Q: What does hybrid DFT (HSE06) give for WNi3 (space group I4/mmm) (remark: doubtful: it includes the strain energy of another functional's geometry)?
A: The enthalpy of formation is 0.08 eV per atom.

Q: What does DFT-PBEsol give for Rh3In (space group I4/mmm)?
A: The average volume per atom is 14.8 Å^3/atom.

Q: What does OFR2 give for WCrSi<sub>2</sub>C<sub>4</sub> (space group P3m1, trigonal) (constrained to the WMoSi<sub>2</sub>C<sub>4</sub> lattice)?
A: The density of electronic states g(E) within roughly 0.2 eV on either side of the Fermi level is 0.309 states/eV per atom, the spin polarization near the Fermi level is 38.65 % and the largest single-site spin moment (m<sub>max</sub>) is 2.235 μ_B.

Q: What does DFT (r2SCAN) give for InGaSSe (space group P6<sub>3</sub>mc, hexagonal) (remark: doubtful: it includes the strain energy of another functional's geometry)?
A: The enthalpy of formation is -0.66 eV per atom.

Q: What does HISS give for MgSn<sub>5</sub> (space group R32, rhombohedral)?
A: The average volume per atom is 25.8 Å^3/atom.

Q: What does DFT-PBEsol give for PtTe3 (space group P4/mmm)?
A: The density of electronic states g(E) within roughly 0.2 eV on either side of the Fermi level is 0.471 states/eV per atom.

Q: What does DFT (r2SCAN) give for CrSnO4 (space group Cmmm)?
A: The cell parameter a is 6.500 Å, the length of lattice vector b is 6.548 Å, the length of lattice vector c is 3.053 Å, the density is 5.998 g/cc, the mean distance to the closest neighbouring atom is 1.940 Å and the mean Cr–neighbor distance (6 nearest neighbors) is 1.928 Å.

Q: What does DFT (r2SCAN) give for R-Nb<sub>2</sub>O<sub>5</sub> (-1% uniaxial deformation along [010])?
A: The d<sub>max</sub> from Nb to its first coordination shell is 2.213 Å and the mean transverse strain ε<sub>trans</sub> is 0.316 %.

Q: What does EAM (force field) give for Mg<sub>4</sub>Al (space group Immm, orthorhombic)?
A: The lowest ω<sub>opt</sub>(Γ) (< 0 if imaginary) is 82.88 cm⁻¹.

Q: What does DFT (r2SCAN) give for Sn<sub>2</sub>GePb<sub>5</sub> (space group R3m, rhombohedral)?
A: The density of electronic states g(E) within roughly 0.2 eV on either side of the Fermi level is 0.232 states/eV per atom.

Task: estimate the rev-vdW-DF2 result for Rb<sub>4</sub>Se<sub>3</sub>S (space group P3m1, trigonal).
Answer: hole eff. mass (directional harmonic avg.) 0.902 m_e

Task: estimate the r²SCAN+D3(BJ) result for Y<sub>3</sub>ScO<sub>6</sub> (space group R-3, rhombohedral) (remark: without LO-TO splitting).
Answer: highest-frequency Γ mode without LO–TO splitting 643 cm⁻¹

Task: estimate the r²SCAN+D3(BJ) result for Ge<sub>3</sub>S<sub>5</sub>Se (space group Cm, monoclinic).
Answer: enthalpy of formation -0.32 eV per atom

Task: estimate the hybrid DFT (HSE06) result for Li<sub>4</sub>Be<sub>4</sub>AsP<sub>3</sub> (space group Imm2, orthorhombic).
Answer: lowest ω<sub>opt</sub>(Γ) (< 0 if imaginary) 101.0 cm⁻¹

Q: What does DFT (r2SCAN) give for RbGeH2 (space group C2) (remark: without LO-TO splitting)?
A: The highest-frequency Γ mode without LO–TO splitting is 1785 cm⁻¹.

Task: estimate the PET-OMat-S (machine-learned potential) result for NaAlBiH (space group P6<sub>3</sub>mc, hexagonal).
Answer: lowest ω<sub>opt</sub>(Γ) (< 0 if imaginary) 27.23 cm⁻¹